Calculated properties

1. monoclinic sodium manganese fluoride NaMnF<sub>4</sub> (P2<sub>1</sub>/c): r²SCAN+U (remark: the magnetic order is undecided) net spin moment 0.7 μB per atom
2. monoclinic LaSbO<sub>3</sub> (P2<sub>1</sub>/c): r2SCAN net spin moment 0.0 μB per atom
3. KTlCl2 (P4/mmm): r²SCAN+rVV10 net spin moment 0.0 μB per atom
4. NaPb (R-3m): r2SCAN net spin moment 0.0 μB per atom
5. Rh5Ir4B (P-6m2): r2SCAN net spin moment 0.0 μB per atom
6. orthorhombic Cs-Au-Hg compound CsAuHg (Imm2): r²SCAN+rVV10 net spin moment 0.0 μB per atom
7. trigonal yttrium gallium germanide YGaGe (P3m1): r2SCAN net spin moment 0.0 μB per atom
8. orthorhombic cesium yttrium scandium oxide Cs<sub>2</sub>YScO<sub>4</sub> (Cmc2<sub>1</sub>): PBE net spin moment 0.0 μB per atom